DFT-r2SCAN run on FrN2Nb (Fd-3m, No. 227) finished: a-axis length = 8.924 Å, theoretical density = 6.429 g/cm³, avg. NN distance rNN = 2.374 Å
DFT-HSE06 run on BCaN3Sr2 (P4/mmm, No. 123) finished: a-axis length = 3.709 Å, c-axis lattice parameter = 8.459 Å, theoretical density = 3.827 g/cm³, avg. NN distance rNN = 1.978 Å